Calculated properties

r2SCAN+rVV10 run on (201) Co2Ni5 surface in C2/c finished: surface formation energy = 2.50 J/m^2
r2SCANh run on Ag15CuCd8Si8S32 in P1 finished: average volume per atom = 22.1 Å3/atom